{"compound": "YAG (yttrium aluminum garnet)", "space_group": "Ia-3d, cubic", "system": "W atom occupying an Y lattice site (W_Y)", "method": "DD-RSH-CAM", "transition level above valence band (0/-1) [eV]": 7.04, "transition level below conduction band (0/-1) [eV]": 1.10}
{"compound": "Y2Pt2In", "space_group": "P4/mbm", "system": "(100) surface, ending in half a plane of In over Pt", "method": "DFT (r2SCAN)", "tensile surface stress averaged over directions [N/m]": 0.7}
{"compound": "In1 La1 O1 P1", "space_group": "R-3m, rhombohedral", "system": "(01-15) surface, top layer O, then In, from the bulk band edges", "method": "DFT (r2SCAN)", "electron affinity [eV]": 2.23}
{"compound": "C2 Cr2 V1", "space_group": "Cmcm, orthorhombic", "system": "(010) surface, top layer a half layer of C, then a half layer of C and 2 Cr", "method": "DFT (r2SCAN)", "surface energy [J/m2]": 2.78}
{"compound": "ZrTiN2", "space_group": "P4/mmm", "system": "(110) surface, ending in ZrTiN2 over ZrTiN2", "method": "DFT (r2SCAN)", "work function [eV]": 2.25}
{"compound": "diamond cubic silicon", "space_group": "Fd-3m, cubic", "system": "Au–In defect pair (Au_Si–In_Si)", "method": "hybrid DFT (HSE06)", "net spin moment (charge +1) [μB]": 1, "net spin moment (charge -1) [μB]": 1, "net spin moment (charge -2) [μB]": 0}
{"compound": "dicalcium hexaborate (Ca2B6O11)", "space_group": "P21/c, monoclinic", "system": "Ca monovacancy (V_Ca), 4e (0.03, 0.01, 0.28), under optimal growth conditions for forming this defect", "method": "r2SCAN with HSE06 band edges", "formation energy with Fermi level in mid gap [eV]": -0.29}
{"compound": "chalcopyrite magnesium silicon phosphide", "space_group": "I-42d, tetragonal", "system": "Si antisite on the Mg site (Si_Mg)", "method": "r2SCAN with HSE06 band edges", "remark": "further charges may be stable", "unpaired electrons (charge +2)": 0.00, "unpaired electrons (charge +1)": 1, "unpaired electrons (charge 0)": 0.00}
{"compound": "calcium selenogallate (CaGa2Se4)", "space_group": "I422, tetragonal", "system": "Li atom occupying a Ca lattice site (Li_Ca)", "method": "DD-RSH-CAM", "remark": "further charges may be stable", "transition level above valence band (+1/0) [eV]": 0.12, "transition level below conduction band (+1/0) [eV]": 2.99, "transition level above valence band (0/-1) [eV]": 0.34, "transition level below conduction band (0/-1) [eV]": 2.78}
{"compound": "C1 Ga2 V6", "space_group": "I4/mmm, tetragonal", "system": "(101) surface, top layer V, then V2Ga", "method": "DFT (r2SCAN)", "tensile surface stress averaged over directions [N/m]": 6.0}
{"compound": "Ba2 Bi2 Ca1", "space_group": "Cmc21, orthorhombic", "system": "La atom occupying a Ba lattice site (La_Ba), 4a position with (x, y, z) = (0, 0.04, 0)", "method": "DD-RSH-CAM", "transition level above valence band (+1/0) [eV]": 1.45, "transition level below conduction band (+1/0) [eV]": 0.02}
{"compound": "La6 Sb5 Te1", "space_group": "C2/m, monoclinic", "system": "(010) surface, top layer La2SbTe, then La2Sb2", "method": "r2SCAN+rVV10", "work function [eV]": 3.10}